formula & space group & case & expt. & method & remark & ionization potential (IP) [eV] \\
\hline
Li3NbO4 & Pmn21 & (110) surface, 8.5 Å film & - & rev-vdW-DF2 & - & 6.58 \\
I4In2Sr & No. 12 & (110) face, 13.3 Å thick layer & - & rev-vdW-DF2 & - & 5.54 \\
HgS & P42/mnm & (101) surface, 14.4 Å film & HgS (phase not stated): ionisation energy 5.9 eV (photoelectric threshold) & r2SCAN-L & - & 5.84 \\
CaMgSb & No. 139 & (100) face, 4.4 Å thick layer & - & DFT (PBEsol) & - & 3.52 \\
Cu2HgSeSiTe3 & No. 8 & (010) face, 12.8 Å thick layer & - & r2SCAN+SOC & doubtful: the cells may differ in a second way, such as a distortion that only some of them made, so their differences needn't come from the stated change & 5.23 \\
CrKO6Os & No. 149 & (11-20) face, 7.6 Å thick layer & - & DFT (PBEsol) & not the ground state & 5.74 \\
Te2W & - & Se_Te defect in a sheet, 12.5% Se doping & - & rMGGAC & doubtful & 5.01 \\
Cd2MgS4Zn & No. 160 & (11-20) face, 8.0 Å thick layer & - & DFT (r2SCAN) & - & 6.39 \\
Cd4S4SeZn & No. 44 & (010) face, 8.1 Å thick layer & - & DFT (r2SCAN) & - & 6.06 \\
Hf3Ti2S4Se6 & Cm & sheet, 1 layer & - & DFT (r2SCAN) & - & 5.83 \\
Cu2Se2Sr & No. 164 & (11-20) face, 8.2 Å thick layer & - & N12 & - & 3.54 \\
δ-AlLiO2 & - & (110) face, 8.2 Å thick layer & - & hybrid DFT (HSE06) & - & 6.89 \\
ordered Rb0.4Na0.6Br & No. 12 & (010) face, 4.5 Å thick layer & - & BEEF-vdW & - & 6.08 \\
Cl4CsCu2Tl & No. 23 & (100) face, 14.7 Å thick layer & - & DFT (PBEsol) & - & 5.61 \\
CdO6SnW & No. 102 & (100) face, 9.7 Å thick layer & - & GAM & - & 7.39 \\
RbSb2TlZn2 & No. 164 & (11-20) face, 9.0 Å thick layer & - & DFT (PBEsol) & - & 3.76 \\